DFT results

4H-SiC [No. 186], (0001) plane strained biaxially by +3% by GFN1-xTB (tight binding) -> calculated lowest direct bandgap 3.136 eV [lab value: unstrained SiC (cubic, F-43m): smallest direct gap = 6.0 eV (300 K)]
Al2PSb [No. 115] by SCAN -> calculated lowest direct bandgap 0.955 eV
gallium aluminum phosphide Ga2AlP3 [No. 156] by r2SCAN+rVV10 -> calculated lowest direct bandgap 2.382 eV
ScInAl2O6 [P-3m1], at 6 GPa by GW (G0W0 from PBE) -> calculated lowest direct bandgap 5.202 eV